Task: estimate the r2SCAN result for NiLaCaN2 in Pnma, #62 (remark: the magnetic order is undecided).
Answer: net spin moment 0.00 μB/atom

Task: estimate the r2SCAN result for WBa2O5 in P4mm, #99.
Answer: net spin moment 0.00 μB/atom